| Compound | System | Functional | Remark | Result |
|---|---|---|---|---|
| Zn2SnO4 (P4122) doped with 1.5×10^21 cm^-3 Sb on Zn sites (6.25% substitution) | charge-neutral periodic doping, site bonded to 4 oxygen atoms, cell fixed to the undoped r2SCAN lattice, dopant site symmetry 2, no spin-orbit interaction | LAK on r²SCAN geometries | not checked against measurements; one dopant per cell can't show mixed charge states | number of free electrons per dopant 1 |
| heavily tellurium-doped AlP (F-43m, 1.5×10²¹ dopant atoms/cm³ on 6.25% of the phosphorus sites) | non-SOC calculation, ordered array of neutral impurities, host at its undoped r2SCAN lattice constants | DFT (r2SCAN) | the same calculation in HSE06 missed its lab check | calculated change in the band gap (undoped host with as many electrons in jellium) -0.021 eV; optical effective mass (undoped host with as many electrons in jellium) 0.455 m_e; unscreened plasma energy (undoped host with as many electrons in jellium) 2.15 eV |